DFT results

Si dangling bond (backed by three O) with B in place of the Si near the interface of SiO2 on Si(001) (model 2), 2.6 Å into the a-SiO$_2$ from interface 1 | HISS (remark: one site in one model; not checked against measurements) | passivation reaction energy (negative if exothermic) exchanging atoms with α-rhombohedral B and Si (Fermi level at mid-gap of Si): -1.53 eV